Calculated properties

ScWSi in No. 189 / DFT-r2SCAN / bulk modulus: 157 GPa
Zn<sub>2</sub>MnGeO<sub>6</sub> in No. 146 / r2SCAN+U / bulk modulus: 193 GPa
Cu2GeTe3 in Imm2 / DFT (LDA) / bulk modulus: 64 GPa
AgBi2Te4 in R-3m / r2SCAN+rVV10 / bulk modulus: 41 GPa
ScMg2Rh3 in P-3m1 / DFT-r2SCAN / bulk modulus: 136 GPa
Hf<sub>2</sub>Ti<sub>3</sub>Ge<sub>4</sub> in No. 62 / DFT-r2SCAN / bulk modulus: 145 GPa
Pt5PbSi in P4/mmm / DFT-r2SCAN / bulk modulus: 200 GPa
NbV<sub>3</sub>O<sub>8</sub> in No. 38 / r2SCAN+U / bulk modulus: 201 GPa
CsHf2(PO4)3 in R-3c / DFT-r2SCAN / bulk modulus: 119 GPa
Nb<sub>3</sub>Te<sub>2</sub> in No. 139 / DFT (LDA) / bulk modulus: 68 GPa
LiPd2Sb2 in C2/m / DFT-r2SCAN / bulk modulus: 88 GPa
CdAlSbSe in No. 29 / r2SCAN+rVV10 / bulk modulus: 52 GPa
TiZn<sub>2</sub>Al in No. 123 / DFT-r2SCAN / bulk modulus: 116 GPa
Cu2FeO4 in Imma / r2SCAN+U+rVV10 / bulk modulus: 168 GPa
CdHf<sub>2</sub>N<sub>3</sub> in No. 62 / DFT-r2SCAN / bulk modulus: 222 GPa
arsenopyrite-type FeSbS / DFT-r2SCAN / bulk modulus: 128 GPa